Crystal	Space group	Functional	Result
V6PtAu	Pm-3	DFT-r2SCAN	electrons per atom (filled shells, V 3d) 4.0; band centre from the Fermi level (filled shells, V 3d) -1.67 eV; electrons per atom (filled shells, Pt 5d) 8.8; band centre from the Fermi level (filled shells, Pt 5d) -4.69 eV; electrons per atom (filled shells, Au 5d) 9.4; band centre from the Fermi level (filled shells, Au 5d) -6.11 eV
hexagonal Nd$_{3}$TiSb$_{5}$	P6$_{3}$/mcm	r2SCAN+rVV10	electrons per atom (filled shells, Nd 5d) 2.2; electrons per atom (filled shells, Ti 3d) 2.9; band centre from the Fermi level (filled shells, Ti 3d) -1.94 eV; electrons per atom (filled shells, Sb 5s) 1.6; band centre from the Fermi level (filled shells, Sb 5s) -9.42 eV; electrons per atom (filled shells, Sb 5p) 3.6
rhombohedral NaNb$_{4}$(PO$_{4}$)$_{6}$	R$\bar{3}$	DFT-r2SCAN	electrons per atom (filled shells, Nb 4d) 2.6; band centre from the valence band top (filled shells, Nb 4d) -6.15 eV; electrons per atom (filled shells, P 3p) 1.0; band centre from the valence band top (filled shells, P 3p) -8.69 eV; electrons per atom (filled shells, O 2p) 4.9; band centre from the valence band top (filled shells, O 2p) -6.34 eV
monoclinic C$_{10}$H$_{10}$Br$_{4}$MnN$_{2}$	C2/c	r2SCAN+rVV10	electrons per atom (filled shells, N 2p) 2.9; band centre from the valence band top (filled shells, N 2p) -7.79 eV; electrons per atom (filled shells, H 1s) 0.6; band centre from the valence band top (filled shells, H 1s) -7.49 eV; electrons per atom (filled shells, Mn 3d) 5.3; band centre from the valence band top (filled shells, Mn 3d) -2.12 eV